LuAu3 (Pmmn) by HSE06 hybrid DFT -> bulk modulus 117 GPa
Ni5Pt2Fe3 (P4/mmm, tetragonal) by r2SCAN meta-GGA -> bulk modulus 208 GPa
Sr5Bi2O2 (P4/mmm) by DFT-LDA -> bulk modulus 55 GPa
NbGaSrO5 (C2/c, monoclinic) by SevenNet-0 (machine-learned potential) -> bulk modulus 100 GPa
AlIn3As2Sb2 (R3m, rhombohedral) by SOGGA -> bulk modulus 52 GPa
GaAl3P2Sb2 (Cm) by DFT (PBEsol) -> bulk modulus 67 GPa
half-Heusler PdZrGe (F-43m, cubic) by DFT (PBEsol) -> bulk modulus 144 GPa
Th2Pd2In (P4/mbm) by PET-MAD-S 1.6 (machine-learned potential) -> bulk modulus 106 GPa